ZrSSe, sheet, on the lattice of SnSSe
functional: HSE06@PBE
remark: doubtful
conduction band minimum below the vacuum level: 4.66 eV

molybdenum ditelluride, sheet, +4.5% uniaxial strain in its plane, at right angles to a shortest lattice vector, other dimensions held
functional: PW91
conduction band minimum below the vacuum level: 3.96 eV

GaS, sheet, -0.8% uniaxial strain along a shortest lattice vector
functional: DFT-PBEsol
conduction band minimum below the vacuum level: 3.64 eV

PtSSe, sheet
functional: DFT-PBE
remark: doubtful
conduction band minimum below the vacuum level: 4.78 eV

PbHgSe2, sheet
functional: PBEsol+D3
remark: doubtful
conduction band minimum below the vacuum level: 5.08 eV

GaP, sheet
functional: RPBE
conduction band minimum below the vacuum level: 3.94 eV

InSe, sheet
functional: PBE+D3(BJ)+SOC
conduction band minimum below the vacuum level: 4.56 eV

AgNbCl6, sheet
functional: HSE06@PBE
conduction band minimum below the vacuum level: 4.67 eV